DFT results

At the r2SCAN level, a Zn atom (neighbours O at 1.97, 2.09, 2.13 and 2.16 Å; H at 1.65 Å; nearest metal Zn at 3.03 Å; 1.65 Å from the defect) at an O vacancy holding one H (charge +1; as H on metal; the missing O was bonded to 2 Ga and 1 Zn; nearest metals Zn at 2.2 Å, Ga at 2.2 Å, Ga at 2.4 Å, Zn at 2.8 Å and Ga at 3.2 Å) in amorphous form of InGaZnO4 (remark: not checked against measurements; a learned potential made the glass; without the cell's charged background, about 0.2 eV higher per unit of positive charge; with the core hole its sign may differ) shows an initial-state Zn 1s binding-energy shift (relative to its element's mean in the defect-free film) of 0.11 eV and an initial-state Zn 1s binding-energy shift (relative to the same atom without the defect) of 0.53 eV.